First-principles data

At the DFT (r2SCAN) level, CaNiGeH (P4/nmm) shows a ΔHf of -0.57 eV per atom.

According to r2SCAN+rVV10, Ca3In2As4 (C2/c) has a hole eff. mass (22° from [101]) of 0.15 m₀, a hole eff. mass (12° from [10−1]) of 0.50 m₀ and a m*h,b of 0.51 m₀.

At the DFT (r2SCAN) level, TiCo4Si2 (P42/mnm) shows a CIELAB lightness L* of 82, an a* of -3, a CIELAB b* (+ yellow, − blue) of 5 and a C* value in CIELAB color space of 6.

At the DFT (r2SCAN) level, C-type RhP3O9 (Cc) shows a ΔHf of -2.00 eV per atom.

According to DFT (r2SCAN), VCoRh2 (P4/mmm) has a R(450 nm) of 70 %, a R(550 nm) of 69 %, a R(633 nm) of 69 % and a R(650 nm) of 68 %.

According to hybrid DFT (HSE06), Cs2CeCu2Se4 (C2/m) has a calculated E_gap of 1.13 eV.

According to DFT (r2SCAN), luzonite-type In0.25Ga0.75P (P-43m) has a P 3p electron count per atom (filled states) of 3.8 and a mean energy of the filled phosphorus 3p states measured from the valence band edge of -2.93 eV.

At the r2SCAN+rVV10 level, K2UOS3 (Immm) shows a shortest U–O bond length of 2.08 angstrom, a shortest U–S bond length of 2.48 angstrom and a shortest K–S bond length of 3.18 angstrom.

At the DFT (r2SCAN) level, Ca4In5Sn2 (P2/m) shows a Ca 3d projected DOS at the Fermi level (states/eV per Ca atom) of 0.41, an In 5s projected DOS at the Fermi level (states/eV per In atom) of 0.066, an In 5p projected DOS at the Fermi level (states/eV per In atom) of 0.48, a Sn 5s projected DOS at the Fermi level (states/eV per Sn atom) of 0.049 and a Sn 5p projected DOS at the Fermi level (states/eV per Sn atom) of 0.37.

According to DFT (r2SCAN), SrSb2B4O12 (C2/c) has an electron mass parallel to the b-axis of 0.59 m₀, an electron effective mass along a direction 15° from [001] of 0.60 m₀ and an electron eff. mass (15° off the (100) normal) of 0.83 m₀.

According to DFT (r2SCAN), Ta2MnRh (P4/mmm) has a mean local plus induced spin moment per Mn atom of 2.6 Bohr magnetons.

At the r2SCAN+rVV10 level, BaAg2SiTe2Se2 (Fmm2) shows a m*h,b of 0.28 m₀, a hole eff. mass (a direction) of 0.42 m₀ and a hole effective mass along [001] of 0.66 m₀.

At the DFT (r2SCAN) level, Ti2Rh3Ir3 (Pm) shows a V/N of 14.2 Å³/atom.

According to DFT (r2SCAN), MgZnGeO4 (Imma) has a C11 of 319 GPa, a C12 of 101 GPa, a C13 of 133 GPa, a C22 of 314 GPa, a C23 of 143 GPa and a C33 of 281 GPa.

At the DFT (r2SCAN) level, In2(TeO3)3 (Pnma) shows an In 5s electron count per atom (filled states) of 0.6, a mean energy of the filled indium 5s states measured from the valence band edge of -5.55 eV, an In 5p electron count per atom (filled states) of 0.7, a mean energy of the filled indium 5p states measured from the valence band edge of -3.98 eV, a Te 5s electron count per atom (filled states) of 1.4 and a mean energy of the filled tellurium 5s states measured from the valence band edge of -8.25 eV.

At the DFT (r2SCAN) level, Ba3Al2Si4 (C2/m) shows a modulus of rigidity (G) of 41.3 GPa, an elastic modulus (E) of 98.8 GPa, a negative ratio of transverse to axial strain of 0.20, a mass density of 3.98 g/cm3, a bulk modulus −V(∂P/∂V) of 53.3 GPa and a universal anisotropy index A^U of 0.08.